formula & symmetry & system & method & cutoff frequency for 50% of the phonon heat transport [cm-1] & cutoff frequency for 90% of the phonon heat transport [cm-1] \\
\hline
mullite-type Mn₂O₅Y & - & at 600 K & r²SCAN+U & 80 & 217 \\
zircon-type ytterbium arsenate & - & at 600 K & r²SCAN & 64 & 169 \\
Li2PO2N & Cmc21 & at 300 K & r²SCAN & 103 & 267 \\
LaHBr$_{2}$ & P6$_{3}$/mmc, #194 & at 300 K & r²SCAN+rVV10 & 45 & 105 \\
CuAlGeS$_{4}$ & I-4, #82 & at 300 K & r²SCAN & 40 & 70 \\
MgTa2O6 & Pmn21 & at 300 K & r²SCAN & 78 & 161 \\
MgIn$_{2}$SnAs$_{4}$ & I-42m, #121 & at 300 K & r²SCAN+rVV10 & 32 & 76 \\
DyMoO$_{4}$Cl & C2/m, #12 & at 300 K & r²SCAN & 45 & 199 \\
CaB$_{2}$S$_{4}$ & Cccm, #66 & at 600 K & r²SCAN & 110 & 288 \\
SrYScTe$_{4}$ & P2/m, #10 & at 300 K & r²SCAN+rVV10 & 45 & 107 \\
Ce2CdO2Se2 & P42/nmc & at 600 K & r²SCAN & 56 & 346 \\
AlTaO4 & Pnc2 & at 600 K & r²SCAN & 76 & 348 \\